1. Mg1 Sn1 Tb1 in I4/mmm, tetragonal, (110)-oriented surface, top layer Mg, then TbSn: r²SCAN work function 3.6 eV
2. Au2 Ge2 Th1 in I4/mmm, tetragonal, (101)-oriented surface, top layer Th, then Au: r²SCAN work function 3.1 eV
3. Ba2 Co1 Cu2 La1 O7 in Pmmm, orthorhombic, (001)-oriented surface, top layer Ba, then O: r²SCAN work function 1.2 eV
4. Co5Sn7 in I4mm, (100) surface, ending in 2 Sn over Co: r²SCAN work function 4.4 eV
5. Ru1 Si1 Sm1 in P4/nmm, tetragonal, (103)-oriented surface, top layer Si (out of RuSi), then Sm, Ru (out of RuSi) and RuSi: r²SCAN work function 3.3 eV
6. Al1 Cu1 La1 Ni1 in R3m, rhombohedral, (0001)-oriented surface, top layer La, then Cu: r²SCAN work function 2.6 eV
7. C1 Hf5 N4 in R-3m, rhombohedral, (0001)-oriented surface, top layer Hf, then C: r²SCAN work function 4.6 eV
8. Ta1 W7 in Im-3m, cubic, (110)-oriented surface, top layer 4 W, then TaW3: r²SCAN work function 4.8 eV
9. P1 Ti1 V1 in Pnma, orthorhombic, (100)-oriented surface, top layer V, then 2 P: r²SCAN work function 3.4 eV
10. molybdenum iron boride in P4/mbm, tetragonal, (100)-oriented surface, top layer a half-occupied layer of Fe, then B: r²SCAN work function 4.4 eV
11. Al8 Pd1 Y2 in P4/mmm, tetragonal, (001)-oriented surface, top layer 2 Al, then Pd: r²SCAN work function 3.7 eV
12. Al18 Mg3 V2 in Fd-3m, cubic, (100)-oriented surface, top layer 2 Al, then MgAl4: r²SCAN work function 4.4 eV
13. Ca1 Sb4 V3 in Fmmm, orthorhombic, (111)-oriented surface, top layer VSb, then Sb: r²SCAN work function 3.7 eV
14. Al6 Re1 in Cmcm, orthorhombic, (001)-oriented surface, top layer 2 Al, then Al: r²SCAN work function 4.5 eV
15. In9 Ni4 Y11 in Cmmm, orthorhombic, (100)-oriented surface, top layer a half-occupied layer of Y, then Y: r²SCAN work function 3.0 eV
16. L12 CrPt3 in Pm-3m, (100) surface, ending in CrPt over 2 Pt and CrPt: r²SCAN work function 5.0 eV